Simulation summary

Au$_{2}$GaTe$_{3}$ (010) in Cc, t$_{film}$ = 13.1 Å | WC | E$_{vac}$ − E$_{F}$ 4.83 eV
Hf$_{3}$S$_{4}$Te$_{2}$ in C2/m, two-dimensional (2D) nanosheet, 2-layer slab | rVV10 | E$_{vac}$ − E$_{F}$ 5.05 eV
ordered Ni$_{2}$Ge$_{0.5}$Si$_{0.5}$ (100) in Pmn2$_{1}$, t$_{film}$ = 5.6 Å | r2SCAN | E$_{vac}$ − E$_{F}$ 4.92 eV
TiAl2 in Pmmn, (010) surface, 5.6 Å film | LDA | E$_{vac}$ − E$_{F}$ 3.76 eV
Sr$_{2}$PtIn$_{6}$ (10$\bar{1}$0) in P$\bar{3}$m1, t$_{film}$ = 5.7 Å | HSEsol | E$_{vac}$ − E$_{F}$ 2.87 eV
Zr$_{2}$AuC (001) in Cmcm, t$_{film}$ = 4.7 Å | HSE06 | E$_{vac}$ − E$_{F}$ 3.51 eV
Y$_{5}$PtZn$_{4}$ (101) in P4/mmm, t$_{film}$ = 6.9 Å | HSEsol | E$_{vac}$ − E$_{F}$ 3.42 eV
Mg2Ga in P63/mmc, (10-10) surface, 10.8 Å film | HSE06 | E$_{vac}$ − E$_{F}$ 3.89 eV
Ir2Rh, (001) film, about 11 Å thick, with Au for the outermost Rh | PBEsol | E$_{vac}$ − E$_{F}$ 5.59 eV
Hf$_{2}$TiNbN$_{4}$ (100) in I$\bar{4}$m2, t$_{film}$ = 6.6 Å | PBEsol | E$_{vac}$ − E$_{F}$ 2.52 eV
Hf4NiSi in P4/mcc, (101) surface, 4.0 Å film | HSE06 | E$_{vac}$ − E$_{F}$ 3.87 eV
YSc$_{2}$Ir$_{3}$ (110) in P4/mmm, t$_{film}$ = 6.8 Å | MGGAC | E$_{vac}$ − E$_{F}$ 4.17 eV
TiAuAl (110) in F$\bar{4}$3m, t$_{film}$ = 6.4 Å | r2SCAN | E$_{vac}$ − E$_{F}$ 4.23 eV
Li$_{2}$ZnSi (0001) in P6$_{3}$/mmc, t$_{film}$ = 12.2 Å | HSE06 | E$_{vac}$ − E$_{F}$ 2.32 eV
hexagonal FeGe in P6/mmm, (10-11) surface, 7.7 Å film | PBEsol | E$_{vac}$ − E$_{F}$ 4.78 eV
Zr2Ta2WC5 in C2/m, (100) surface, 13.8 Å film | r2SCAN+SOC | E$_{vac}$ − E$_{F}$ 4.29 eV